Simulation summary

Q: What does r²SCAN give for a neutral vacancy on the C sublattice in rhombohedral VNb₂C₂ (space group No. 166)?
A: The vacancy-induced Δμ_tot is 0.00 μ_B.

Q: What does GGA-PBEsol give for the (001) facet of tetragonal Ti₄N₅ (space group No. 87)?
A: The surface energy per unit area is 1.28 J m-2.

Q: What does r²SCAN give for the (101) facet of tetragonal Al₂MgSc (space group No. 123)?
A: The vacuum work function is 3.68 eV.

Q: What does r²SCAN give for monoclinic Ir₁₆Si₁₅P (space group No. 8)?
A: The compression modulus is 224 GPa.